DFT (LDA) run on GaIn₅N₃As₃ [No. 156] finished: density of states within about 0.4 eV of the Fermi energy = 0.311 states/eV per atom
DFT-r2SCAN run on Y3Ni3Mg2N2 [R-3m] finished: density of states within about 0.4 eV of the Fermi energy = 0.483 states/eV per atom
SOGGA run on CeWO₄ (cerium tungsten oxide) [No. 15] finished: density of states within about 0.4 eV of the Fermi energy = 1.439 states/eV per atom, spin polarization ratio near the Fermi energy = 44.31 %, maximum spin magnetic moment on a single atom = 0.583 Bohr magnetons
rVV10 run on Hf₄Pt₄BiSb₃ (hafnium platinum bismuth antimonide) [No. 42] finished: density of states within about 0.4 eV of the Fermi energy = 0.646 states/eV per atom
TASK run on Mo₂NbSi₃C₆ [No. 156] finished: density of states within about 0.4 eV of the Fermi energy = 0.374 states/eV per atom
DFT-PBEsol run on Cr₂Cu₃Ge (chromium copper germanide) [No. 194] (remark: not the ground state) finished: density of states within about 0.4 eV of the Fermi energy = 0.787 states/eV per atom, spin polarization ratio near the Fermi energy = 27.24 %, maximum spin magnetic moment on a single atom = 3.254 Bohr magnetons
DFT-PBEsol run on V₄CrSi₃ (vanadium chromium silicide) [No. 140], in the Mo₄CrSi₃ lattice finished: density of states within about 0.4 eV of the Fermi energy = 0.883 states/eV per atom
MS-PBEl run on Sr₆TaO₈ (strontium tantalum oxide) [No. 225], -3% (001) biaxial strain finished: density of states within about 0.4 eV of the Fermi energy = 0.295 states/eV per atom, ΔE vs. the undeformed cell = 16.94 meV/atom, half-trace of the in-plane stress tensor (compression negative) = -5.080 GPa
OFR2 run on Ba₆Mo₃O₁₄ (barium molybdenum oxide) [No. 143] finished: density of states within about 0.4 eV of the Fermi energy = 0.446 states/eV per atom, spin polarization ratio near the Fermi energy = 64.48 %, maximum spin magnetic moment on a single atom = 0.620 Bohr magnetons
HISS run on intermetallic La₁₀Ag₈LiZn [No. 139] finished: density of states within about 0.4 eV of the Fermi energy = 0.754 states/eV per atom
SOGGA11 run on Pt₁₆BiSb (platinum bismuth antimonide) [No. 12] finished: density of states within about 0.4 eV of the Fermi energy = 0.973 states/eV per atom
HISS run on intermetallic Fe₇GaAl₄ [No. 164] finished: density of states within about 0.4 eV of the Fermi energy = 0.243 states/eV per atom, spin polarization ratio near the Fermi energy = -28.99 %, maximum spin magnetic moment on a single atom = 2.974 Bohr magnetons
DFT-r2SCAN run on LaAuTiO₄ (lanthanum gold titanium oxide) [No. 129], at 9 gigapascals finished: density of states within about 0.4 eV of the Fermi energy = 0.088 states/eV per atom
DFT (LDA) run on C₁₂H₈N₂Te₄ [No. 2], at 1 gigapascals finished: density of states within about 0.4 eV of the Fermi energy = 0.094 states/eV per atom
DFT-HSE06 run on Si₉C₇ [No. 156] (remark: doubtful: the cell's symmetry or starting geometry may have kept it from a lower structure) finished: density of states within about 0.4 eV of the Fermi energy = 0.150 states/eV per atom
DFT-PBEsol run on intermetallic Y₁₂AlSn₃ [No. 123], shear strain of +3.38% between the [110] and [001] directions finished: density of states within about 0.4 eV of the Fermi energy = 1.191 states/eV per atom, ΔE vs. the undeformed cell = 3.700 meV/atom, τ = 1.308 GPa
DFT (LDA) run on MnAl12 [Im-3] finished: density of states within about 0.4 eV of the Fermi energy = 0.296 states/eV per atom
AM05 run on cubic scandium dodecaboride, at 6 gigapascals finished: density of states within about 0.4 eV of the Fermi energy = 0.079 states/eV per atom
TM run on ordered Hf₀.₇₅Ti₀.₂₅S₁.₂₅Se₀.₇₅ [No. 156] finished: density of states within about 0.4 eV of the Fermi energy = 0.141 states/eV per atom
DFT-PBEsol run on PtPdV₆Si₄ (platinum palladium vanadium silicide) [No. 6], under uniaxial strain of -3% in the [010] direction, other dimensions fixed finished: density of states within about 0.4 eV of the Fermi energy = 0.753 states/eV per atom, ΔE vs. the undeformed cell = 11.96 meV/atom, σ (uniaxial, tension positive) = -9.780 GPa
DFT-r2SCAN run on Ni₂Co₃RuSi₄ (nickel cobalt ruthenium silicide) [No. 42] finished: density of states within about 0.4 eV of the Fermi energy = 0.606 states/eV per atom, configurational energy (P2/m ordering taken as zero) = 3.082 meV/atom
DFT-r2SCAN run on intermetallic TiVRh [No. 13], at 20 gigapascals finished: density of states within about 0.4 eV of the Fermi energy = 0.883 states/eV per atom
DFT-r2SCAN run on Ta16AgAu [C2/m] finished: density of states within about 0.4 eV of the Fermi energy = 0.815 states/eV per atom
DFT-HSE06 run on CoRu₂Ni₃Si₆ (cobalt ruthenium nickel silicide) [No. 99] finished: density of states within about 0.4 eV of the Fermi energy = 0.220 states/eV per atom
DFT-PBEsol run on ordered Mg₀.₅Cd₀.₅Y₃Si₂ [No. 123], in the MgCdY₆Al₄ lattice finished: density of states within about 0.4 eV of the Fermi energy = 0.865 states/eV per atom
rev-vdW-DF2 run on NiAlCl6 [C2/m], +4.5% biaxial strain in the (100) plane, other dimensions held finished: density of states within about 0.4 eV of the Fermi energy = 0.366 states/eV per atom, spin polarization ratio near the Fermi energy = 81.10 %, maximum spin magnetic moment on a single atom = 0.686 Bohr magnetons, ΔE vs. the undeformed cell = 20.58 meV/atom, half-trace of the in-plane stress tensor (compression negative) = 3.478 GPa
DFT-PBEsol run on intermetallic WMo₁₀ [No. 12] finished: density of states within about 0.4 eV of the Fermi energy = 0.642 states/eV per atom
DFT-r2SCAN run on intermetallic Y₃Au₂Al₇ [No. 166] finished: density of states within about 0.4 eV of the Fermi energy = 0.348 states/eV per atom
DFT-r2SCAN run on intermetallic Sc₃CoAg₂ [No. 65], +2.4% (001) biaxial strain finished: density of states within about 0.4 eV of the Fermi energy = 0.733 states/eV per atom, ΔE vs. the undeformed cell = 8.056 meV/atom, half-trace of the in-plane stress tensor (compression negative) = 2.958 GPa
DFT-r2SCAN run on TiCo₆Ge₆ (titanium cobalt germanide) [No. 191] finished: density of states within about 0.4 eV of the Fermi energy = 0.629 states/eV per atom
DFT-r2SCAN run on Ni₅Si₂ (nickel silicide) [No. 15] finished: density of states within about 0.4 eV of the Fermi energy = 0.564 states/eV per atom
r2SCAN+D3(BJ) run on ordered SnS₀.₂SeTe₀.₈ [No. 156], -1% (0001) biaxial strain finished: density of states within about 0.4 eV of the Fermi energy = 0.250 states/eV per atom, ΔE vs. the undeformed cell = 1.824 meV/atom, half-trace of the in-plane stress tensor (compression negative) = -1.038 GPa